First-principles data

hydroxylated (-111) face of monoclinic-phase HfO2 bearing 2.3 terminal and 2.3 bridging OH groups per square nanometer, Se atom (bonded to 2 H, and to Hf of the surface) of intact adsorbed H2Se, at a coverage of 0.76/nm² by r2SCAN ΔSCF on r2SCAN+rVV10 geometries (remark: its lab check passed, but had no case like this; its calibration, in a metal, may not carry over; at best metastable, as a reacted form is lower) → Se 3d5/2 core-level binding energy (CLBE, from the surface's pre-adsorption vacuum level, aligned to one measured peak) 61.57 eV